{"compound": "KYS2", "space_group": "R-3m", "system": "(11-20) surface, 4.1 Å film", "method": "DFT (r2SCAN)", "surface energy [J/m²]": 0.59}
{"compound": "NbSe2", "system": "2D sheet", "method": "DFT (PBEsol)", "work function [eV]": 5.57}
{"compound": "GeSi15", "space_group": "Amm2", "system": "In substituting for Si (site 4 of 8), 1 in 30", "method": "PET-OMat-S (machine-learned potential)", "substitution energy [eV]": 1.31}
{"compound": "TaMoSe4", "space_group": "Cm", "system": "neutral Se vacancy (site 1 of 4), 36-atom cell", "method": "DFT-LDA", "density of states within about 0.4 eV of the Fermi level [states/eV per atom]": 0.453}
{"compound": "Li3Cl2I", "space_group": "I4/mmm", "system": "(100) surface, 7.8 Å film", "method": "LAK", "electron affinity [eV]": 1.70}
{"compound": "Li4Cl3Br (11-20) surface", "space_group": "R-3m", "system": "9.3 Å film", "method": "DFT (PBEsol)", "surface energy [J/m²]": 0.45}
{"compound": "HgCdS2", "space_group": "Cm", "system": "neutral Hg-site vacancy (site 2 of 3), 36-atom cell", "method": "DFT (PBEsol)", "calculated widest gap near the Fermi level [eV]": 0.388, "calculated gap between filled and empty levels [eV]": 0.000}
{"compound": "purple plague (AuAl2)", "system": "(110)-oriented surface, 8.6 Å film", "method": "SevenNet-l3i5 (machine-learned potential)", "surface energy [J/m²]": 0.98}
{"compound": "Cd2SeTe", "space_group": "P3m1", "system": "P substituting for Te, 1 in 9", "method": "DFT (PBE)", "lattice constant a [Å]": 4.490, "lattice constant c [Å]": 7.422, "mean distance from the doped site to its 4 nearest neighbours [Å]": 2.527, "change in volume per atom [%]": -2.066}
{"compound": "NiCuAl3", "space_group": "P3m1", "method": "EAM (force field)", "volume [Å³ per atom]": 15.9}
{"compound": "TiNiSi", "space_group": "P-62m", "method": "WC", "remark": "doubtful: it includes the strain energy of another functional's geometry", "formation energy [eV per atom]": -0.74}
{"compound": "MnCoF4", "space_group": "Cmmm", "method": "DFT (PBEsol)", "remark": "not the ground state", "magnetic moment [μB per atom]": 1.33}